Calculated properties

r2SCAN meta-GGA predicts that LaIrB (space group P21/c) has a r2SCAN electron-phonon resistivity at 300 K in the lowest-resistivity direction of 50.50 μΩ·cm, a resistivity ratio of the least conductive to the most conductive direction at the r2SCAN level of 2.69, a ρ<sub>ph</sub>(77 K) from Ziman's formula with r2SCAN of 12.10 μΩ·cm, a temperature coefficient of the phonon-limited resistivity at 300 K of 0.390 % per K, a τ<sub>Drude</sub> (300 K, r2SCAN) of 16.8 fs and a plasma energy ħω_p (r2SCAN) of 2.01 eV.

r2SCAN+rVV10 predicts that N2 Sn1 Th2 (space group I4/mmm) has a current spin polarisation (positive for majority spin) of 0.00 %, an RMS Fermi velocity v<sub>F</sub>,rms of 4.82 10⁵ m/s, an ω<sub>p</sub>,min over all directions of 1.69 eV, a ρλ figure of merit of 18.3 10⁻¹⁶ Ω m², a best-axis ρλ product of 14.0 10⁻¹⁶ Ω m² and a resistivity–mean free path product along the least favorable axis of 46.9 10⁻¹⁶ Ω m².

r2SCAN+rVV10 gives RhIrSe3 (space group R3c) a cell volume per atom of 18.8 Å³/atom.

r2SCAN meta-GGA predicts that ScRuGe (space group P-62m) has a crystallographic density D<sub>x</sub> of 7.51 g/cc, an energy relative to the most stable decomposition products of -119 meV per atom, a cohesion energy of 5.58 eV/atom and a total density of states (TDOS) at E<sub>F</sub> of 0.28 per eV per atom.

HSE06, on the structure from r2SCAN+U gives Na2 Ni1 O4 Ti1 (space group C2/c) an electronic dielectric constant of 3.84.

HSE06, of the electrons alone, at long wavelengths predicts that SrCdTaN3 (space group Cc) has a birefringence of 0.081 and a refr. index of 2.288.

perturbation theory for the dielectric response (r2SCAN) predicts that Ba8 In1 O24 Sb6 Tl1 (space group I-4m2) has a high-frequency dielectric constant ε<sub>∞</sub> used in the polaron model of 6.48.

HSEsol gives Al3 As8 Ga5 (space group P-4) an electronic dielectric constant of 9.72, a lowest zone-center optical phonon frequency of 73 cm^-1 and a highest phonon frequency at Γ with the non-analytical term correction of 382 cm^-1.

a switching path (energies and Berry phases in r2SCAN) predicts that Bi2 O6 Ti1 Zn1 (space group Pc) has an ideal switching field of 36.2 MV/cm.

r2SCAN meta-GGA gives Ga2 S1 Se1 (space group R3m) a formation enthalpy of -0.72 eV/atom.

r2SCAN meta-GGA gives Rh1 Y2 (space group I4/mmm) a crystallographic density D<sub>x</sub> of 6.13 g/cc, an energy relative to the most stable decomposition products of 105 meV per atom, a cohesion energy of 5.12 eV/atom and a total density of states (TDOS) at E<sub>F</sub> of 1.00 per eV per atom.

HSE06 hybrid DFT gives La2 Mg1 O4 (space group P4<sub>2</sub>/ncm) a theoretical energy band gap of 4.64 eV.

r2SCAN meta-GGA predicts that Te2 Y1 (space group P4/nmm) has a current spin polarisation (positive for majority spin) of 0.00 %, an ω<sub>p</sub>,min over all directions of 0.26 eV, a free-carrier plasma frequency along the direction where it is highest of 6.02 eV, a ρλ figure of merit of 27.6 10⁻¹⁶ Ω m², a best-axis ρλ product of 18.4 10⁻¹⁶ Ω m² and an RMS Fermi velocity v<sub>F</sub>,rms of 13.37 10⁵ m/s.

DD-r2SCANH with spin-orbit coupling gives Be2 Se1 Te1 (space group I-42d) a theoretical energy band gap of 3.19 eV.

r2SCAN meta-GGA gives Ir1 Sb1 Th1 (space group F-43m) a net spin moment of 0.00 μB/atom.

r2SCAN+rVV10 predicts that In2 Mg1 P4 Sn1 (space group I-42m) has a formation enthalpy of -0.38 eV/atom.